When IrCl(CO) dissociation into IrCl and CO on the Si-terminated (011) surface of IrSi (lattice axes b < a < c) is calculated with optB88-vdW//rev-vdW-DF2 (remark: the same calculation in rev-vdW-DF2 missed its lab check), the activation barrier relative to the adsorbed reactant is 1.07 eV. We ran DD-RSH-CAM on the point defect Nb_Si in zircon (ZrSiO4) (remark: this method missed its lab check on levels) and found that its ZPL (h⁺ capture at q = 0) is 5.61 eV, its Franck–Condon relaxation energy on hole trapping by the 0 charge state is 1.25 eV, its mean energy of the phonons coupled to hole capture by a centre of charge 0 is 90 meV, its lower bound on the Huang–Rhys factor S for hole capture in charge state 0 is 13.9, its classical hole capture barrier (q = 0) is 3.79 eV and its emission peak energy for radiative hole capture in charge state 0 is 4.36 eV. We ran r2SCAN on r2SCAN+rVV10 geometries on the reaction Si-O + HBr → Si-Br + H-O of one molecule with one Si-O bond in glassy SiO2 (single typical site: bond length 1.6 Å, Si under attack with 4 O neighbors, departing O with 2 Si neighbors and a bond angle of 165°) (remark: not checked against measurements; a learned potential made the glass) and found that its relative energy ΔE of the reactant complex (free gas + empty glass = 0) is -0.15 eV. We ran r2SCAN on an O atom (bonded to 1 Ga and 3 Zn; 2.92 Å from the defect) at an O vacancy holding two H (charge 0; as two H on metals; the missing O was bonded to 4 Zn; nearest metals Zn at 1.9 Å, Zn at 2.0 Å, Zn at 2.1 Å, Zn at 2.1 Å and Zn at 3.7 Å) in amorphous 1:1:4 indium-gallium-zinc oxide (remark: such values missed their lab check; a learned potential made the glass; includes a lasting rearrangement of the glass) and found that its ¹⁷O C_Q is -1.03 MHz and its η_Q is 0.50. When gaseous Cp⁺ (triplet, cation of: cyclopentadienyl radical) is calculated with ωB97X-D3(BJ), the charge on each CH unit by Hirshfeld partitioning is 0.20 e and the net spin population on each CH unit in the Hirshfeld (stockholder) scheme is 0.40. We ran r2SCAN+rVV10 on polar orthorhombic ZrO2 (space group 29) with cation-site Sc at 6.25% and compensating O vacancies on 1.56% of the O sublattice (Zr30Sc2O63 SQS supercell, one configuration, matched to the polar phase's (001) plane at -1% biaxial strain, own lowest-energy orientation) (remark: not checked against measurements) and found that its shortest lattice parameter of the pseudocubic cell is 5.009 Å, its intermediate axis length of the pseudocubic unit cell is 5.127 Å and its longest pseudocubic lattice parameter is 5.208 Å. When Cl⁺ fragment ion production via e⁻ + CuCl(N2) → Cu(N2) + Cl⁺ + 2e⁻ in the gas phase is calculated with PBE0-D3(BJ)//ωB97X-D3(BJ) (remark: not checked against measurements; a ligand is only loosely held, with no true bond), the 0 K thermochemical limit for the reaction is 17.68 eV. We ran rev-vdW-DF2//r2SCAN+rVV10 on acetylacetone (enol) adsorbed on Si(111), with one H on each top Si atom (coverage 0.87 per nm², reacted: C5H9O2 (with H from the surface, on Si)) (remark: not checked against measurements; other products may be lower) and found that its reactive chemisorption energy, gas-phase reference (negative = exothermic) is -0.99 eV. When an O atom (bonded to 1 In and 2 Ga; 2.87 Å from the defect) at an O vacancy (charge 0; the missing O was bonded to 1 In, 1 Ga and 1 Zn; nearest metals Ga at 1.5 Å, In at 1.7 Å, Zn at 2.0 Å, Ga at 3.1 Å and Zn at 3.5 Å) in amorphous 2:1:1 indium-gallium-zinc oxide is calculated with HSE06 on r2SCAN geometries (remark: such values missed their lab check; a learned potential made the glass), the ¹⁷O C_Q is 5.98 MHz. When Al on Hf's site next to F on O's site in monoclinic HfO2 (P21/c) (charge +1, spin 1/2, on the O site with 3 Hf at a mean 2.08 Å, about C1 symmetry, nucleus: O with 3 Hf at 2.05 to 2.15 Å, 2.67 Å from the atom with the most spin) is calculated with HSE06 (remark: a lower, rearranged state exists; the sign means little, as η is near 1), the ¹⁷O C_Q is 0.61 MHz and the quadrupolar asymmetry parameter η_Q is 0.96. When interstitial O in a-InGaZnO4 at a reduced density of 5.53 g/cm³ (charge 0, as a peroxide ion, with O bonded to Zn at 1.98 Å, In at 2.17 Å, and O bonded to Ga at 1.99 Å, Zn at 2.05 Å, In at 2.57 Å) is calculated with r2SCAN (remark: a learned potential made the glass), the length of the O-O bond is 1.485 Å, the highest harmonic wavenumber of the defect with the host atoms frozen is 881 cm^-1 and the ⟨q_Bader⟩ of those O atoms is -0.73 e. When polar orthorhombic HfO2 (space group 29) with cation-site Sm at 12.5% and compensating O vacancies on 3.12% of the O sublattice (fully relaxed, one Hf28Sm4O62 SQS, uniform shift-across (SA) switching path through Pbcm, O passing through the cation planes) is calculated with r2SCAN+rVV10 (remark: 4f levels left out), the cell volume per cation at the saddle point is 33.66 Å³ and the calculated bandgap (at the transition state) is 3.73 eV. When the point defect F_i in cubic Al1 Co1 (Pm-3m) (F absorbed from F2 gas into its preferred site, coordinated to 2 Al and 2 Co) is calculated with r2SCAN+rVV10 on rescaled r2SCAN geometries (remark: not checked against measurements; run without spin, though r2SCAN would give the crystal moments), the E_sol (no ZPE) is 1.38 eV and the ΔE_sol (with r2SCAN ZPE correction) is 1.42 eV. We ran ωB97M-V//ωB97X-D3(BJ) on gaseous AcOEt (name: ethyl acetate) and found that its O 2p character of the orbital vacated on vertical ionization is 85 %, its C 2p character of the orbital vacated on vertical ionization is 10 % and its root-mean-square orbital radius r_rms of the electron removed by vertical ionization is 1.4 Å. When cubic Cu1 Li2 Sn1 (F-43m) (after r2SCAN structural relaxation) is calculated with r2SCAN, the Sharvin conductance per unit area through the (001) plane is 0.667 ×10¹⁵ S/m², the Sharvin conductance per unit area through the (110) plane is 0.667 ×10¹⁵ S/m² and the Sharvin conductance per unit area through the (111) plane is 0.685 ×10¹⁵ S/m². When tetragonal Mo1 Si2 (I4/mmm) (C11b structure, uniaxial tension along [101], all other stress components relaxed) is calculated with PBEsol (remark: not checked against measurements; in r2SCAN an instability sets in before the peak), the engineering strain corresponding to the ideal tensile strength is 15 %. When gaseous Rh(Me-amd)(C2H4) (name: (N,N'-dimethylacetamidinato)(ethylene)rhodium) is calculated with ωB97M-V without VV10//ωB97X-D3(BJ) (remark: not checked against measurements), the isotropic static electronic polarizability is 19.1 Å³. We ran rev-vdW-DF2 on the reaction Ru(CH2C(CH)CH2)(CO)3* → Ru(CO)3* + CH2C(CH)CH2* on Ru(10-11) (remark: this method missed its lab check; only an estimate, as no saddle converged) and found that its activation barrier relative to the adsorbed reactant is 0.44 eV. We ran harmonic transition-state theory on r2SCAN+rVV10//rev-vdW-DF2 on acetylacetonate transfer from adsorbed Zn(acac) to the Ni(111) surface to leave a bare Zn adatom (acac: acetylacetonate) (remark: the same calculation in rev-vdW-DF2 missed its lab check on barriers) and found that its log10 of the forward rate coefficient in s⁻¹ at 200 °C is 8.4, its log10 of the forward rate coefficient in s⁻¹ at 300 °C is 8.9, its log10 of the forward rate coefficient in s⁻¹ at 400 °C is 9.3 and its 300 °C reverse rate constant per site at unit coverages, log10(k/s⁻¹) is 9.7. We ran r2SCAN on a free-standing (100) slab, 0.72 nm thick, of cubic Cu (Fm-3m) (slab of 4 atomic layers, ordered H adlayer (7.8 atoms/nm²) on the top surface, 300 K, transport along [011]) (remark: not checked against measurements) and found that its Sharvin conductance per unit width with E_F shifted by -0.2 eV is 6.60 G₀/nm, its Sharvin conductance per unit width with E_F shifted by -0.1 eV is 5.72 G₀/nm, its Sharvin conductance per unit width with E_F shifted by +0.1 eV is 6.48 G₀/nm and its Sharvin conductance per unit width with E_F shifted by +0.2 eV is 5.84 G₀/nm. We ran B2GP-PLYP-D3(BJ)//ωB97X-D3(BJ) on the gas-phase dissociative ionization e⁻ + PtOBr → PtBr + O⁺ + 2 e⁻ (remark: not checked against measurements; a ground state's spin is unsure) and found that its 0 K thermochemical limit for the reaction is 17.47 eV. When the reaction AsH3(g) → AsH2* + H* (dissociative adsorption) at the two atoms of one dimer (bare As and bare As) on clean GaAs(001) with the β2(2×4) reconstruction (upper dimer, 2.55 nm² supercell) is calculated with RPBE//r2SCAN+rVV10 (remark: r2SCAN+rVV10 missed its lab check on barriers; a higher saddle may lie on the way; the adsorbed state is at another site), the ΔE‡ (from the adsorbed state) is 1.93 eV. When the reaction Hf(OiPr)4 → Hf(OiPr)3* + OiPr* (Hf(OiPr)4 = tetraisopropoxohafnium) on amorphous TiO2 with 4.1 OH per nm² (1.46 nm² cell) is calculated with r2SCAN+rVV10 (remark: one patch of a glass that a learned potential made), the net Bader charge of the reacting Ti atom at the TS is 2.35 e and the net Bader charge of the reacting Hf atom at the TS is 2.67 e. We ran r2SCAN on an O atom (bonded to 1 In and 2 Ga; 3.94 Å from the defect) at interstitial H (charge +1; as a hydroxyl; nearest metals Ga at 2.3 Å, In at 2.5 Å, Ga at 2.7 Å, Ga at 2.8 Å and In at 3.1 Å) in amorphous In-Ga oxide (In:Ga = 1:2) (remark: not checked against measurements; a learned potential made the glass; without the cell's charged background, about 0.2 eV higher per unit of positive charge; with the core hole its sign may differ) and found that its O 1s binding energy shift without final-state effects, relative to the O average in the defect-free film is 0.40 eV and its change in the atom's initial-state O 1s binding energy on introducing the defect is -0.09 eV. When an interstitial O impurity at the (1 -4 0)/(-10 -2 7) asymmetric Σ51 boundary, 48.9°, in bcc Mo (121 sites prescreened with a machine-learned potential, this one at rank 115 from the most stable, 0.81 solute atoms per square nanometre) is calculated with RPBE (remark: not checked against measurements), the solute energy relative to that at its most favourable site in bulk Mo (negative values indicate a segregation tendency) is -0.45 eV. We ran B2GP-PLYP-D3(BJ)//ωB97X-D3(BJ) on the gas-phase dissociative ionization e⁻ + MoCpMe2 → MoMe2 + Cp⁺ + 2 e⁻ (remark: not checked against measurements; a ground state's spin is unsure) and found that its 0 K thermochemical limit for the reaction is 11.64 eV. When trigonal V6C5 is calculated with RPBE//rev-vdW-DF2 (remark: not checked against measurements), the formation energy per atom is -0.55 eV atom⁻¹. We ran harmonic transition-state theory on optB88-vdW//rev-vdW-DF2 on the elementary step CHCHCHCHCH* + O* → CHCHCHCHC* + OH* on W(110) (remark: the same calculation in rev-vdW-DF2 missed its lab check on barriers) and found that its log10 of the site-normalized forward rate constant in s⁻¹ at unit coverages, 200 °C is 0.7, its log10 of the site-normalized forward rate constant in s⁻¹ at unit coverages, 300 °C is 2.9, its log10 of the site-normalized forward rate constant in s⁻¹ at unit coverages, 400 °C is 4.4 and its 300 °C reverse rate constant per site at unit coverages, log10(k/s⁻¹) is 8.5. When the reaction SiCl* → Cl* + Si* on Si/Ti-terminated Ti5Si3(0001) is calculated with harmonic transition-state theory on rev-vdW-DF2 (remark: this method missed its lab check on barriers; the program warned about an electronic state; the barrier may be too low, as DFT didn't follow the whole path), the log10 of the forward rate coefficient in s⁻¹ at 200 °C is 11.9, the log10 of the forward rate coefficient in s⁻¹ at 300 °C is 12.0, the log10 of the forward rate coefficient in s⁻¹ at 400 °C is 12.0 and the 300 °C reverse rate constant per site at unit coverages, log10(k/s⁻¹) is -0.1. We ran B3LYP-D4/C-PCM with 12 explicit outer waters on the neutral complex [CrF2(H2O)3] in water (square pyramidal, quintet) and found that its mean bond length ⟨Cr–F⟩ is 1.975 Å, its mean Cr–O(water) bond distance is 2.201 Å, its hydrogen-bond number N_HB (donor: solute, acceptor: outer waters) is 6 and its number of hydrogen bonds donated to the solute by outer-shell water molecules is 5. We ran HSE06 on the point defect Cu_i in Ge (most stable geometry for each charge state) and found that its diagonal component of the isotropic elastic dipole tensor, P_11 = P_22 = P_33 (charge state +1, E_F at VBM, positive for lattice expansion) is 4.3 eV. We ran rev-vdW-DF2 on NH2NH* → NH2N* + H* on Rh(111) (remark: this method missed its lab check) and found that its activation barrier relative to the adsorbed reactant is 1.24 eV.